| crystal | system | functional | remark | result |
|---|---|---|---|---|
| intermediate in the aqueous cleavage of the Zr-N bond of Zr(OH)3-NH2 (a cluster model of the oxidised surface of a nitride of Zr) by HF with H3O⁺ | 3 further explicit waters, etchant at 1 mol/L, its parts already together, a path on which the metal first binds the new group; at this point: with the bond whole and a new group other than water on the metal | ωB97M-V/SMD//B3LYP-D4 | - | WBI of the Zr–N bond to the leaving group 0.33; intrinsic atomic orbital (IAO) charge on the Zr center 1.79 e; partial charge on the leaving nitrogen from intrinsic atomic orbital analysis -0.81 e; Wiberg bond index (WBI) for the new Zr-F bond 0.70 |
| TiN(111) covered by 2/3 ML O + 1/3 ML OH, both on the N sites that continue the bulk lattice | O atom (bonded to Ru) of intact adsorbed RuO4, surface coverage 1.08 nm⁻² | RPBE ΔSCF on r²SCAN+rVV10 geometries | not checked against measurements; an idealized termination; partly dissociated, with a bond stretched by over 18%; a bond of the surface opens; a charge-transfer final state, so the main line may lie higher | O 1s binding energy plus the adsorbate-free surface's work function minus the 1s binding energy of O bonded to Ru in gaseous RuO4 -5.56 eV |
| gas-phase reaction CoH(PF3)4 → CoH(PF3)3 + PF3 | - | a collision-limit estimate on r²SCAN-D4//PBE0-D3(BJ) with Lindemann falloff | not checked against measurements | lg(k_upper / s⁻¹) at 300 °C, 100 Pa of N2 0.9 |
| Si adatom on the mixed Ru/Si-terminated RuSi(211) surface (CsCl structure) | ideal bulk termination | r2SCAN | this method missed its lab check on pure metals' adatoms; this ideal face wouldn't be stable in equilibrium | migration energy E_m for motion along [01-1] 1.40 eV; energy barrier to migration at right angles to [01-1] 1.17 eV |